DFT results

| compound | space group | case | method | remark | result | expt. |
|---|---|---|---|---|---|---|
| hexagonal niobium disilicide | - | (10-10)-plane biaxial strain: +1.5% | DFT-PBEsol | - | theoretical band gap 0.00 eV | unstrained NbSi2 (P6222): band gap 0 eV (a metal, no gap) |
| Pb4Sn2S3Se3 | Cm | - | hybrid DFT (HSE06) | - | average volume per atom 27.7 Å^3/atom | - |
| C2H8ClNOSi | P-1, triclinic | - | rVV10 | - | E_form -0.35 eV atom⁻¹ | - |
| Y4Al5Zn | Amm2 | +1% uniaxial strain along [100] | DFT (r2SCAN) | - | average volume per atom 22.4 Å^3/atom | - |
| H4Pb2CuO4I2 | P4mm, tetragonal | - | hybrid DFT (HSE06) | - | theoretical band gap 2.62 eV | - |
| Sc5AsS4 | Immm, orthorhombic | - | r²SCAN+SOC | - | E_form -2.05 eV atom⁻¹ | - |
| ordered Zr0.5Ti0.5PdCuAl | P-4m2, tetragonal | +1.5% axial strain in the [001] direction | hybrid DFT (HSE06) | - | theoretical band gap 0.00 eV | - |
| Ir2PtAl3 | Cmmm, orthorhombic | - | OFR2 | doubtful: the average over energy may be far from the value at the Fermi level itself, and can even change the other way | density of states N(E) averaged over approximately E_F ± 0.2 eV 0.193 states/eV per atom | - |
| FeNiSb | P-62m | - | MACE-MPA-0 (machine-learned potential) | not the ground state | average volume per atom 15.2 Å^3/atom | - |
| ordered CdSn0.5Ge0.5S3 | R3, rhombohedral | - | HSE12s | - | theoretical minimum direct band gap 1.544 eV | - |
| Sc4TeS2 | Cmcm, orthorhombic | - | vdW-DF3-opt2 | - | density of states N(E) averaged over approximately E_F ± 0.4 eV 0.638 states/eV per atom | - |
| ScNb3C2P2 | P3m1, trigonal | -0.5% axial strain in the [1-100] direction | DFT-PBEsol | - | density of states N(E) averaged over approximately E_F ± 0.2 eV 0.231 states/eV per atom; strain-induced change in total energy 0.298 meV per atom; uniaxial stress (tension positive) -1.446 GPa | - |